According to DD-r2SCAN + one-dimensional multiphonon theory with HSE06 coupling, Nb_{Si} in low quartz (silicon dioxide) (net spin 0 μB at charge +1 and 1 μB at charge 0) (remark: the carrier changes its orbital on the way; from an extrapolated curve; other routes probably dominate; depends on where the coupling is taken; such values missed their lab check badly, and real capture can be far faster) has a direct multiphonon capture cross-section at 300 K (electron capture at charge +1) of 1.1e-23 cm². At the ωB97M-V//ωB97X-D3(BJ) level, gaseous Cu(allyl)2⁻ (rearranged, anion of: bis(allyl)copper) shows a ground-state spin multiplicity of 1. According to r2SCAN+rVV10, the reaction SiH3CH3(g) → SiH3* + CH3* (dissociative adsorption) at two top atoms that surface each other across a trough (bare Si and bare Si) on Si(110) with H termination away from the reaction site (1.25 nm² cell) has a zero-point correction to the activation barrier (from the adsorbed state) of -0.01 eV, a zero-point correction to the transition-state energy (relative to the separated reactants) of 0.00 eV, a zero-point correction to the adsorption energy before reaction of 0.01 eV and a zero-point correction to the reaction energy (from the separated reactants to the product) of 0.05 eV. At the DFT-LDA level, wurtzite GaN with Sb on 8.33% of the cation sites (stress-free, one quasi-random Ga44Sb4N48 cell) (remark: not checked against measurements) shows an electromechanical coupling kt² of 0.0 %. According to RPBE//rev-vdW-DF2, the reaction SiH2Cl* → SiHCl* + H* on Ni(111) (remark: not checked against measurements) has a reaction energy (each species adsorbed separately) of 0.00 eV. At the GGA-PBEsol level, Pca2₁ HfO2 with Ce on 12.5% of cation sites, the dopants filling neighbouring cation planes one after another along a (stress-free, Hf28Ce4O64 cell, uniform polarization reversal through the tetragonal structure) (remark: not checked against measurements; the tetragonal structure is no minimum here, so the path may pass by others) shows a switching barrier of 54.3 meV per formula unit, an energy of the reversed state relative to the start, with the dopants left in place of -0.1 meV per formula unit and a spontaneous polarization (half the charge switched along c) of 50.6 μC/cm². According to RPBE ΔSCF on r2SCAN+rVV10 geometries, a surface Mo atom (bonded to 2 O, H and 10 Mo; 1.1 Å below the adsorbate-free surface's top heavy atom) beside the adsorbed product of the step NH3 → NH2* + H* (NH3 dissociates at a bond to H) on Mo(110) with half a monolayer of O adsorbed at three-fold hollows in a (2×1) pattern (coverage 0.89 per nm²) (remark: the product may have lower forms) has a core-level Mo 3d5/2 binding energy (from the Fermi level, calibrated to one measured line) of 228.24 eV and a core-level Mo 3d5/2 binding-energy shift (relative to the substrate's own line) of 0.35 eV. According to r2SCAN+rVV10 on r2SCAN geometries, the recoil ejection of Si from the surface of bare Si0.5Ge0.5(100), with buckled dimers (p(2×2)) (kick along the outward normal to the Si atom, which has 2 Si-Ge and 1 Si-Si bonds to the surface and lies 0.90 Å below the highest atom, 1.22 nm² cell at 0 K) (remark: not checked against measurements) has a frozen-atom removal energy (to take neutral Si far away with every atom frozen) of 6.22 eV. According to r2SCAN on HSE06 geometries, Se_{O} in indium gallium zinc oxide in #10 (Ga and Zn ordered in rows, charge +1, spin 1/2, on the O site with 2 Ga and 2 Zn at a mean 2.03 Å, about Cs symmetry, nucleus: O with 2 Ga at 1.88 Å and 1 Zn at 2.03 Å, 2.92 Å from the atom with the most spin) (remark: this charge is never the stable one) has a quadrupole coupling eQVzz/h of ¹⁷O of 6.38 MHz and a net spin on the atom (in its Voronoi cell) of 0.045 electrons. At the r2SCAN-D4/SMD//B3LYP-D4 with no outer waters level, the aqueous conversion of [Y(C3H2O4)(H2O)5]⁺ (capped trigonal prismatic, singlet, ligand bound by 2 carboxyl O) to [Y(C3H2O4)(H2O)8]⁺ (tricapped trigonal prismatic, singlet, ligand bound by 1 carboxyl O) (balanced by liquid water; ligand, in any protonation state: malonate) (remark: not checked against measurements) shows a standard Gibbs energy change at 25 °C of 20.5 kJ/mol. At the GGA-PBEsol level, Sc at the symmetric Σ9 (221)[1-10] tilt GB in Cu (fcc) (1.3 solute atoms per nm²) (remark: the same calculation in r2SCAN missed its lab check) shows a segregation energy from its most stable site in bulk Cu (negative if bound) (most stable site) of -0.62 eV. At the TASK level, oxygen vacancy (V_O) close to the interface between amorphous Al2O3 and amorphous InGaZn4O7 (5.0 Å into the amorphous InGaZn4O7 from interface 1, at a site bonded to 1 Ga + 3 Zn) (remark: one site in one model; shallow levels aren't counted; includes a wider rearrangement of the stack; a lower structure may be missing) shows a stable charge with the Fermi level at the VBM of amorphous InGaZn4O7 of 2 e and a stable charge with the Fermi level at the CBM of amorphous InGaZn4O7 of 0.00 e.